DFT results

| Crystal | Method | Remark | Result |
|---|---|---|---|
| R-3m B(11-20) on P3121 GeO2(01-11), fit 2 | r2SCAN+rVV10 | - | shortest distance across 1.39 Å; interface dipole -0.432 eV |
| CaZrO3(001) [Pnma] with a Ge(110) [Fd-3m] overlayer, fit 2 | r2SCAN+rVV10 | - | work of separation 1.31 J/m²; shortest distance across 1.91 Å; interface dipole 1.76 eV |
| RbErS2(0001) [R-3m] with a WN(10-12) [P-6m2] overlayer | r2SCAN+rVV10 | this method failed a lab check: work of separation | work of separation 0.326 J/m² |
| InSe(0001) [P63/mmc] on a NaInSe2(01-12) [R-3m] substrate | r2SCAN+rVV10 with HSE06 band edges | - | valence offset (film less substrate) 0.833 eV; conduction offset (film less substrate) 0.174 eV |
| P42/mnm IrO2(110) on P4mm PbTiO3(100) | r2SCAN+rVV10 with HSE06 band edges | this method failed a lab check: a barrier's change between two metals on one substrate | electron barrier 1.57 eV; hole barrier 1.28 eV |
| P6/mmm La10Si8O3(10-10) on Pnma PdSi(011) | r2SCAN+rVV10 | - | work of separation 2.34 J/m²; shortest distance across 2.28 Å; contact potential -1.87 eV |
| AgInS2(101) [I-42d] with a Cu2SnTe3(010) [Imm2] overlayer | r2SCAN+rVV10 | this method failed a lab check: work of separation | work of separation 0.388 J/m² |
| BaSnO3/SrHfO3 interface, pseudomorphic on SrHfO3(001) | a dielectric-dependent hybrid + SOC | this method failed a lab check: barrier for electrons | electron barrier from the first layer into the second 3.25 eV |